DFT results

r2SCAN meta-GGA run on Cd3Se2Te(010) [Imm2, no. 44], 6.6 Å film finished: surface formation energy = 0.4 J/m^2
r²SCAN+rVV10 run on Ru2NiCu [P4/mmm], (110) surface, 9.0 Å film finished: surface formation energy = 3.0 J/m^2